Computed values

At the MS-PBEl level, Ni2Mo3O8 (P63mc) (+2% biaxial strain in the (0001) plane) (remark: doubtful: a label or description may not fit the structure that was computed) shows a net moment of 0.31 μB/atom.
At the LDA level, ReFe2Si3 (#65) (on the lattice of MnFe2Si3) shows a net moment of 0.00 μB/atom.
According to r2SCAN, Cr3NbZr2N6 (P3m1) (on the lattice of Cr3NbTi2N6) has a net moment of 0.37 μB/atom.
At the PBEsol level, Ti8Fe6CoIr (#139) shows a net moment of 0.09 μB/atom.
At the HSE12s level, Mn3N (P6322) shows a net moment of 2.42 μB/atom.
According to HSE06, calcite-type iron(III) borate has a net moment of 0.00 μB/atom.
At the PBEsol+SOC level, UCuSb (#194) shows a net moment of 0.71 μB/atom.
According to r2SCAN, RhCo7 (#187) has a net moment of 1.68 μB/atom.
According to vdW-DF-cx, TiMnTe4 (#164) (+3% biaxial strain in the (0001) plane) has a net moment of 0.49 μB/atom.
According to r2SCAN+rVV10, MnTaSe3 (#11) (remark: doubtful: it relaxed to a cell whose proportions differ from the given one's by over 8%) has a net moment of 0.00 μB/atom.
According to PBEsol, PtMnPb2O6 (#148) has a net moment of 0.30 μB/atom.
At the r2SCAN level, PuAl3 (#166) (remark: not the ground state) shows a net moment of 1.31 μB/atom.